Computed values

| compound | space group | theory | remark | result |
|---|---|---|---|---|
| HoS4TbTl2 | P2/m | HSE06 hybrid DFT | 4f levels left out | computed E_gap 2.01 eV |
| CsSiB3O7 | Pna21 | r2SCAN meta-GGA | - | CBM effective mass 0.53 m_0 |